Simulation summary

TiZr2 in P6/mmm, #191 was studied in SOGGA, where its mean density of states in a window of roughly ±0.2 eV centred on EF equals 1.063 states/eV per atom and its Fermi velocity averaged over the Fermi surface equals 2.868 10⁵ m/s.
HfZr2TiN2 in Pm, #6 was studied in r2SCAN meta-GGA, where its mean density of states in a window of roughly ±0.2 eV centred on EF equals 0.437 states/eV per atom, its ħω_p (directional average) equals 3.711 eV and its product of resistivity and electron mean free path, averaged over directions equals 15.73 10⁻¹⁶ Ω m².
YNiB2 in Amm2, #38 (pressure: 4 GPa) was studied in HISS, where its mean density of states in a window of roughly ±0.2 eV centred on EF equals 0.322 states/eV per atom and its Fermi velocity averaged over the Fermi surface equals 4.296 10⁵ m/s.
HfTiMnNi in P4mm, #99 was studied in HSE06 hybrid DFT, where its mean density of states in a window of roughly ±0.2 eV centred on EF equals 0.453 states/eV per atom and its Fermi velocity averaged over the Fermi surface equals 4.299 10⁵ m/s.
Within DFT-LDA, Be2Pb3S3Se2 in R-3m, #166 is found to have a mean density of states in a window of roughly ±0.2 eV centred on EF of 0.103 states/eV per atom.
HgZnSn2Bi4 in I-4, #82 was studied in DFT-LDA, where its mean density of states in a window of roughly ±0.2 eV centred on EF equals 0.106 states/eV per atom.
Within DFT (PBEsol), ScRhAu2 in P4/mmm (+3% uniaxial strain along [110]) is found to have a mean density of states in a window of roughly ±0.2 eV centred on EF of 0.129 states/eV per atom, an elastic strain energy of 5.360 meV per atom and a uniaxial stress (tension positive) of 3.633 GPa.
Within HSE06 hybrid DFT, Cr3FeAl4 in P4/mmm, #123 (remark: not the ground state) is found to have a mean density of states in a window of roughly ±0.2 eV centred on EF of 0.269 states/eV per atom, a spin polarisation in the vicinity of the Fermi level of 21.43 % and a largest atomic spin magnetic moment of 3.651 μ_B.
Within DFT (PBEsol), Ta3W4Ti in Pmm2, #25 is found to have a mean density of states in a window of roughly ±0.2 eV centred on EF of 0.969 states/eV per atom, a Hill shear modulus of 67.37 GPa, an E_Hill of 185.0 GPa, a Poisson's ratio from the Hill-averaged bulk and shear moduli of 0.373, a longitudinal wave speed cL in a polycrystal of 4.491 km/s and a transverse sound velocity vt of the polycrystalline aggregate of 2.020 km/s.
V2TaSn in Cmcm (-0.75% biaxial strain in the (001) plane) was studied in HSE06 hybrid DFT, where its mean density of states in a window of roughly ±0.2 eV centred on EF equals 0.528 states/eV per atom, its elastic strain energy equals 2.116 meV per atom and its direction-averaged in-plane stress σip (positive for tension) equals -2.422 GPa.
TaHfMo2P4 in Amm2 (on the lattice of TaNbMo2P4) was studied in HSE06 hybrid DFT, where its mean density of states in a window of roughly ±0.2 eV centred on EF equals 0.218 states/eV per atom.
Within DFT (PBEsol), ScZrCdZn in P4mm, #99 is found to have a mean density of states in a window of roughly ±0.2 eV centred on EF of 0.844 states/eV per atom, a Fermi velocity averaged over the Fermi surface of 2.193 10⁵ m/s, a ħω_p (directional average) of 2.934 eV, an ωp (basal plane) of 2.745 eV, an intraband plasma energy for polarisation parallel to the c axis of 3.279 eV and a product of resistivity and electron mean free path, averaged over directions of 19.23 10⁻¹⁶ Ω m².
Within SCAN, AgCu3Pt2 in P3m1, #156 is found to have a mean density of states in a window of roughly ±0.2 eV centred on EF of 0.329 states/eV per atom.
W5Nb3 in P-4m2, #115 (cell parameters taken from W5Mo3) was studied in HSE06 hybrid DFT (remark: doubtful), where its mean density of states in a window of roughly ±0.2 eV centred on EF equals 0.680 states/eV per atom.
Within HSE06 hybrid DFT, Ta2MnFeRu4 in I4/mmm is found to have a mean density of states in a window of roughly ±0.2 eV centred on EF of 0.252 states/eV per atom, a spin polarisation in the vicinity of the Fermi level of 52.08 % and a largest atomic spin magnetic moment of 4.150 μ_B.
TiRhCu in C2/c, #15 was studied in DFT-LDA, where its mean density of states in a window of roughly ±0.2 eV centred on EF equals 0.504 states/eV per atom.
NbMo2C2 in R-3m was studied in SG4, where its mean density of states in a window of roughly ±0.2 eV centred on EF equals 0.500 states/eV per atom.
Within DFT (PBEsol), Zr2VC3 in Immm, #71 is found to have a mean density of states in a window of roughly ±0.2 eV centred on EF of 0.373 states/eV per atom, a Hill shear modulus of 174.6 GPa, an E_Hill of 425.8 GPa, a ħω_p (directional average) of 4.290 eV, a product of resistivity and electron mean free path, averaged over directions of 12.54 10⁻¹⁶ Ω m² and a Poisson's ratio from the Hill-averaged bulk and shear moduli of 0.219.
Within AM05, Cd4RhCu in I422 is found to have a mean density of states in a window of roughly ±0.2 eV centred on EF of 0.230 states/eV per atom.
Al4N2AsSb in Pmm2, #25 was studied in BEEF-vdW, where its mean density of states in a window of roughly ±0.2 eV centred on EF equals 0.225 states/eV per atom.
YAg2Si2 in I4/mmm, #139 was studied in vdW-DF3-opt1, where its mean density of states in a window of roughly ±0.2 eV centred on EF equals 0.210 states/eV per atom.
Within r2SCAN meta-GGA, CaZr2Pt3 in P4/mmm, #123 is found to have a mean density of states in a window of roughly ±0.2 eV centred on EF of 0.649 states/eV per atom, a ħω_p (directional average) of 4.894 eV, an ωp (basal plane) of 5.476 eV, an intraband plasma energy for polarisation parallel to the c axis of 3.448 eV, a product of resistivity and electron mean free path, averaged over directions of 11.45 10⁻¹⁶ Ω m² and a basal-plane resistivity scaling figure of merit (ρ0λ) of 9.332 10⁻¹⁶ Ω m².
Within vdW-DF3-opt1, SrLaPd2Sb2 in P-3m1, #164 is found to have a mean density of states in a window of roughly ±0.2 eV centred on EF of 0.422 states/eV per atom.
BaCu4P2 in Cmmm, #65 was studied in HSE06 hybrid DFT, where its mean density of states in a window of roughly ±0.2 eV centred on EF equals 0.261 states/eV per atom.